Computed values

- monoclinic La2Rh2Zn(001) surface (C2/c), 7.7 Å thick film: PBEsol density of states N(E) averaged over approximately EF ± 0.2 eV 0.576 states/eV per atom
- hexagonal CrRh2 (P6_3/mmc): PET-OMat-S (machine-learned potential) G_Hill 134.1 GPa, E_Hill 338.8 GPa, elastic constant C11 457.1 GPa, elastic constant C12 162.1 GPa, elastic constant C13 116.2 GPa, elastic constant C33 447.6 GPa
- tetragonal Sc2MoO6(001) surface (P4_2/mnm), 9.3 Å thick film: SCAN+rVV10 IP 4.85 eV
- CrSbSe (P213), (001) surface, 6.3 Å film: PET-OMat-S (machine-learned potential) surface energy γ 0.50 J/m²
- rhombohedral Zr2ZnGa3 (R-3m), neutral vacant Zr site, 24-atom supercell, referenced to the pure elements: HSE06 (remark: doubtful: it includes the strain energy of another functional's geometry) defect formation energy 2.30 eV
- orthorhombic ZrNiPt7 (Fmm2): r2SCAN theoretical band-gap energy 0.00 eV
- tetragonal Ti2Ir6B (P4/mmm), substitutional Pd impurity at the Ir site (13-fold site), 1/24 substitution: HSE06 density of states N(E) averaged over approximately EF ± 0.4 eV 0.285 states/eV per atom
- hexagonal TeAsCl (P6_3mc), freestanding sheet, number of layers: 2: HSE06+D3(BJ) (remark: doubtful) electron affinity 6.83 eV